First-principles data

- NaAlP8 in P-1, No. 2: r2SCAN+rVV10 magnetization M 0.0 Bohr magnetons per atom
- PdCl2 in Immm, No. 71: r2SCAN+rVV10 magnetization M 0.0 Bohr magnetons per atom
- RbLaS2 in P-3m1, No. 164: r²SCAN magnetization M 0.0 Bohr magnetons per atom
- GdRh3Si2 in Imma, No. 74: r²SCAN magnetization M 1.2 Bohr magnetons per atom
- Cs2AuBrF8 in Immm, No. 71: r2SCAN+rVV10 magnetization M 0.0 Bohr magnetons per atom
- CsAlO2 in Fd-3m, No. 227: GGA-PBE magnetization M 0.0 Bohr magnetons per atom
- La3Cu4Pb4 in Immm, No. 71: r²SCAN magnetization M 0.0 Bohr magnetons per atom
- Lu5Mg24 in I-43m: r²SCAN magnetization M 0.0 Bohr magnetons per atom
- Ba2NiUO6 in Fm-3m: r2SCAN+U (remark: the magnetic order is undecided) magnetization M 0.2 Bohr magnetons per atom
- KCaSb in P63/mmc: r2SCAN+rVV10 magnetization M 0.0 Bohr magnetons per atom
- RbLi2P in Pmmn: LAK magnetization M 0.0 Bohr magnetons per atom
- RbSnCl3 in P21/c: r2SCAN+rVV10 magnetization M 0.0 Bohr magnetons per atom
- RbInSe2 in I4/mcm, No. 140: r2SCAN+rVV10 magnetization M 0.0 Bohr magnetons per atom
- TcO2·2H2O in C2/m, No. 12: r2SCAN+rVV10 magnetization M 0.0 Bohr magnetons per atom
- SrScO3 in Pnma, No. 62: GGA-PBE magnetization M 0.2 Bohr magnetons per atom
- AlMoBr8 in Cmcm, No. 63: r2SCAN+U+rVV10 (remark: the magnetic order is undecided) magnetization M 0.0 Bohr magnetons per atom